NH3SO3 (space group Pbca)
functional: r²SCAN+rVV10
average Bader charge of N: -1.19 e
average Bader charge of H: 0.52 e
average Bader charge of S: 3.80 e
average Bader charge of O: -1.39 e

PtPdSc2 (space group P4/mmm)
functional: r²SCAN
D(EF) with spin-orbit interaction: 0.56 per eV per atom

CoMnGe (space group P-62m)
functional: r²SCAN
volume-specific absorption cross-section σ_abs/V of a small sphere in H₂O (400–700 nm): 11 μm²/μm³
volume-specific absorption cross-section σ_abs/V of a small sphere in H₂O (700–1350 nm): 5.0 μm²/μm³

Hf3GeAs2 (space group Immm)
functional: r²SCAN
D(EF) with spin-orbit interaction: 0.40 per eV per atom

Ga2Nb3N (space group P4132)
functional: r²SCAN
PDOS(EF) of niobium 4d orbitals per eV per atom of Nb: 0.55
PDOS(EF) of gallium 4s orbitals per eV per atom of Ga: 0.021
PDOS(EF) of gallium 4p orbitals per eV per atom of Ga: 0.087
PDOS(EF) of nitrogen 2p orbitals per eV per atom of N: 0.063

LaTl2RbI6 (space group R3)
functional: r²SCAN+rVV10
mean Rb Bader volume: 29.8 Å3
mean Tl Bader volume: 34.3 Å3
mean La Bader volume: 23.4 Å3
mean I Bader volume: 55.6 Å3

GaCoNd3Se7 (space group P63)
functional: HSE
remark: 4f levels left out
calculated band gap Eg: 2.21 eV

ZnZr4C2S (space group P-6m2)
functional: r²SCAN
cell volume per atom: 16.3 Å³ per atom